Simulation summary

amorphous InGaZnO4 of low density (5.53 g/cm³), O atom (neighbours Ga at 1.87 Å (which has 5 O), Ga at 1.90 Å (5 O), Zn at 1.93 Å (4 O)), defect-free, quenched sample 7, 1 eV broadening, energy scale calibrated to ZnO's measured peak / LAK with a full core hole on r²SCAN geometries (remark: such values missed their lab check; a learned potential made the glass) / onset of the O K-edge absorption (where the cross-section reaches 0.25 Mb): 532.32 eV / centroid of the O K-edge absorption (over 528 to 548 eV): 538.71 eV / peak energy of the O K-edge absorption (1st of 2 peaks): 535.0 eV / peak energy of the O K-edge absorption (2nd of 2 peaks): 538.7 eV